Computed values

Q: What does r2SCAN ΔSCF on r2SCAN+rVV10 geometries give for an N atom (bonded to 2 C and Zr; N-C 1.45 Å, N-Zr 2.11 Å) of intact adsorbed ZrCp(NMe2)3 on Ir(111) with one fcc-bound O atom per four top-layer Ir atoms (2×2 periodicity) (coverage 0.98 per nm²) (remark: not checked against measurements)?
A: The initial-state part of the N 1s shift (relative to N bonded to 2 C and Zr in gaseous ZrCp(NMe2)3, after adding the adsorbate-free surface's work function) is 1.77 eV.

Task: estimate the r2SCAN ΔSCF on r2SCAN+rVV10 geometries result for an N atom (bonded to 2 C and Si, and to Ru of the surface; one of 2 alike) of intact adsorbed SiH(NMe2)3 on bare RuAl(110) surface (coverage 1.00 per nm²) (remark: not checked against measurements; at best metastable, as a reacted form is lower).
Answer: initial-state part of the N 1s shift (relative to N bonded to 2 C and Si in gaseous SiH(NMe2)3, after adding the adsorbate-free surface's work function) 3.02 eV

Task: estimate the r2SCAN ΔSCF on r2SCAN+rVV10 geometries result for an N atom (bonded to O and Co, and to Si of the surface) of intact adsorbed Co(CO)3(NO) on p(2×2) asymmetric-dimer reconstruction of clean Si(100) (coverage 0.85 per nm²) (remark: not checked against measurements).
Answer: initial-state part of the N 1s shift (relative to N bonded to O and Co in gaseous Co(CO)3(NO)) -3.01 eV

Q: What does r2SCAN ΔSCF give for vanadium at the Si position in beta-silicon nitride (charge +1, atom: N with 2 Si at 1.77 Å and 1 V at 1.80 Å, 1.8 Å from the defect) (remark: such values missed their lab check)?
A: The initial-state contribution to the N 1s core-level shift relative to the same site in the perfect crystal is 1.40 eV.

Task: estimate the r2SCAN ΔSCF on r2SCAN+rVV10 geometries result for an N atom (in C6H18N3Si; bonded to 2 C and Si) of reacted SiH(NMe2)3 (split into C6H18N3Si (on Rh) and H (on Rh)) on clean Rh(111) (coverage 1.01 per nm²) (remark: not checked against measurements; other products may be lower).
Answer: initial-state part of the N 1s shift (relative to N bonded to 2 C and Si in gaseous SiH(NMe2)3, after adding the adsorbate-free surface's work function) 1.56 eV

Task: estimate the r2SCAN ΔSCF on r2SCAN+rVV10 geometries result for an N atom (bonded to N and C) of intact adsorbed benzotriazole on bare (0001) surface of α-Al₂O₃ (coverage 0.73 per nm²) (remark: not checked against measurements).
Answer: initial-state part of the N 1s shift (relative to N bonded to N and C in gaseous benzotriazole) 0.82 eV

Q: What does r2SCAN ΔSCF on r2SCAN+rVV10 geometries give for an N atom (bonded to H and 2 Si) of intact adsorbed SiMe3(NHSiMe3) on bare C54-TiSi2(001) (coverage 0.64 per nm²) (remark: not checked against measurements; the thin slab distorts; the surface is metastable, as it has a lower form; a bond of the surface opens)?
A: The initial-state part of the N 1s shift (relative to N bonded to H and 2 Si in gaseous SiMe3(NHSiMe3), after adding the adsorbate-free surface's work function) is 0.85 eV.

Task: estimate the r2SCAN ΔSCF on r2SCAN+rVV10 geometries result for an N atom (in C2H7N, which has no bond to the surface; bonded to H and 2 C) of reacted Sn(NMe2)4 (split into C6H20N3Sn (with H2 from the slab, with no bond to the surface) and C2H7N (with H from the slab, with no bond to the surface)) on (111)-oriented TiN with O on every N site of the next growth layer and H attached to one of every three such O atoms (coverage 1.08 per nm²) (remark: not checked against measurements; an idealized termination; other products may be lower).
Answer: N 1s initial-state CLS (vs. N bonded to 2 C and Sn in gas-phase TDMASn, adsorbate-free surface work function added) 0.22 eV